Simulation summary

Calculations on the first transition state in the aqueous oxidation of the Ge-Si bond of GeH2(SiH3)-SiH3 (a cluster model of SiGe) by H2O2 (3 further explicit waters, etchant at 1 mol/L, multistep oxidation; at this point: Si-O forms and 2 H transfers) with B3LYP-D4/C-PCM yield a germanium–silicon separation along the bond to the leaving group of 2.412 Å and a magnitude of the imaginary wavenumber of 322 1/cm.